Calculations on a bilayer of BiTeBr (Te-Bi-Br from the bottom) on BiTeBr (Br-Bi-Te from the bottom) in AcB AcB stacking (site order: bottom to top, uppercase = anion) with optB86b-vdW (remark: not checked against measurements; sensitive to the choice of valence shells) yield a relative energy with respect to AcB CbA stacking of -20.66 meV per unit cell and an interlayer distance between facing atomic planes of 3.043 Å.